revPBE run on GdMnO₃ (Pnma) finished: ΔHf = -2.46 eV/atom